First-principles data

* orthorhombic tantalum vanadium phosphide TaV$_2$P$_3$ [Immm, #71], at a pressure of 3 GPa: r2SCAN density of states within about 0.2 eV of the Fermi level 0.785 states/eV per atom
* Ru2CoNiAl4 [P4/mmm]: WC density of states within about 0.2 eV of the Fermi level 0.505 states/eV per atom
* Sr6Pt2Au [P-31m], +2.4% biaxial strain in the (0001) plane: HSE06 density of states within about 0.2 eV of the Fermi level 0.434 states/eV per atom
* tetragonal Ti-Co-Al compound Ti$_2$Co$_3$Al$_3$ [P4mm, #99]: AM05 density of states within about 0.2 eV of the Fermi level 0.601 states/eV per atom
* MnRhCoGe [F-43m], +1% uniaxial strain along [111]: LDA density of states within about 0.2 eV of the Fermi level 0.380 states/eV per atom, mean Fermi velocity 4.624 10⁵ m/s, spin polarisation near the Fermi level 35.24 %, largest spin moment on one atom 3.267 μB, magnetocrystalline anisotropy (positive for an easy axis) 0.011 meV/atom, magnetocrystalline anisotropy per volume (positive for an easy axis) 0.148 MJ/m³
* trigonal hafnium tantalum tin selenide HfTaSnSe$_6$ [P3m1, #156]: rev-vdW-DF2 density of states within about 0.2 eV of the Fermi level 0.288 states/eV per atom
* cubic magnesium scandium oxide Mg$_2$Sc$_6$O [Fm$\bar{3}$m, #225], (001) plane strained biaxially by -3.6%, remaining dimensions unchanged: r2SCAN density of states within about 0.2 eV of the Fermi level 0.920 states/eV per atom, energy relative to the unstrained cell 27.25 meV/atom, mean in-plane stress, positive in tension -6.337 GPa
* WMoCo [P3m1]: optB88-vdW+SOC density of states within about 0.2 eV of the Fermi level 1.030 states/eV per atom, largest spin moment on one atom 0.964 μB, largest orbital moment on one atom, in size 0.083 μB
* orthorhombic Ti-Mo-In compound Ti$_3$MoIn$_2$ [Cmmm, #65]: LDA density of states within about 0.2 eV of the Fermi level 0.494 states/eV per atom
* orthorhombic Co-Pt-Ni compound CoPt$_3$Ni$_4$ [Imm2, #44], (100) in-plane biaxial strain of -1%: r2SCAN density of states within about 0.2 eV of the Fermi level 0.894 states/eV per atom, spin polarisation near the Fermi level -71.72 %, largest spin moment on one atom 2.191 μB, energy relative to the unstrained cell 2.442 meV/atom, mean in-plane stress, positive in tension -3.220 GPa
* SrIn [R-3m], started as CuPt type: LDA density of states within about 0.2 eV of the Fermi level 0.963 states/eV per atom, mean Fermi velocity 4.960 10⁵ m/s
* tetragonal La-Rh-Fe-Bi compound La$_2$Rh$_4$FeBi$_3$ [P$\bar{4}$m2, #115]: rMGGAC (remark: not the ground state) density of states within about 0.2 eV of the Fermi level 0.682 states/eV per atom, spin polarisation near the Fermi level -13.09 %, largest spin moment on one atom 3.282 μB
* tetragonal yttrium cobalt phosphide Y$_2$Co$_5$P$_2$ [P4/mmm, #123], (001) in-plane biaxial strain of +1.5%: PBEsol density of states within about 0.2 eV of the Fermi level 0.658 states/eV per atom, spin polarisation near the Fermi level -34.43 %, largest spin moment on one atom 0.470 μB, energy relative to the unstrained cell 4.774 meV/atom, mean in-plane stress, positive in tension 3.699 GPa
* tetragonal Ca-Mg-Ga-Al compound CaMgGa$_2$Al [I$\bar{4}$m2, #119]: optB88-vdW density of states within about 0.2 eV of the Fermi level 0.246 states/eV per atom
* hexagonal calcium copper arsenide CaCuAs [P$\bar{6}$m2, #187]: PBEsol density of states within about 0.2 eV of the Fermi level 0.282 states/eV per atom, mean Fermi velocity 4.225 10⁵ m/s, shear modulus (Hill average) 42.89 GPa, Young's modulus (Hill average) 107.5 GPa, elastic constant C11 169.8 GPa, elastic constant C12 66.59 GPa
* tetragonal Ca-Sc-Al compound CaScAl$_6$ [P4/mmm, #123], (001) in-plane biaxial strain of +1.5%: r2SCAN density of states within about 0.2 eV of the Fermi level 0.329 states/eV per atom, energy relative to the unstrained cell 4.509 meV/atom, mean in-plane stress, positive in tension 2.606 GPa